[PBEsol+DMFT] TiTaGe (space group P-62m): long-time d-shell moment in the paramagnet (maximum over sites) = 0.151 Bohr magnetons, instantaneous d-shell moment (maximum over sites) = 1.615 Bohr magnetons, quasiparticle mass enhancement factor m*/mb = 1.111
[HSE] MnPt2Se6 (manganese platinum selenide), V_Se× (next to 1 Mn and 2 Pt) in a sheet, 27-atom simulation cell: electron affinity χ = 5.24 eV
[optB88-vdW] ordered Hf0.5Zr0.5B2 (11-20) surface (space group No. 191), thickness t = 9.4 Å (remark: doubtful: it includes the strain energy of another functional's geometry): γ_surf = 3.75 J/m^2
[r²SCAN] HfTi2Ni2Si3 (hafnium titanium nickel silicide) (space group No. 6), Cu_Ni (5-fold site), substituted fraction x = 1/8: substitutional energy = 0.88 eV
[PET-OMat-S+D3(BJ) (machine-learned potential)] ordered ZnSn0.25Ge0.75N2 (space group No. 1): isotropic aggregate VS = 3.720 km/s, Debye characteristic temperature from elastic data = 538.7 K
[r²SCAN] Sr3TaAl2O9 (strontium tantalum aluminum oxide) (space group No. 164), Hf_Sr (site 2 of 2), substituted fraction x = 1/9 (remark: doubtful: the result may have an error that comes from the set-up or the analysis): average distance from the dopant site to its 12 nearest neighbors = 2.597 Å
[GGA-PBEsol] intermetallic MgYPt4Al2 (11-20) surface (space group No. 166), thickness t = 8.6 Å: γ_surf = 1.54 J/m^2
[r²SCAN+rVV10] intermetallic Hf2Pt3Ni3 (space group No. 194), Y_Hf (site 2 of 2), substituted fraction x = 1/12: D(E) averaged from about 0.4 eV below to about 0.4 eV above EF = 0.384 states/eV per atom